crystal; system; functional; remark; impurity segregation energy with respect to the substitutional position in bulk Au (negative = attractive) [eV]
K segregated at the Σ5 (310)[001] symmetric tilt grain boundary in fcc Au; solute on the Au site 3.2 Å away from the interface plane, boundary area of 0.54 nm² per solute atom; r2SCAN; "this method missed its lab check; may depend strongly on the coverage"; -1.17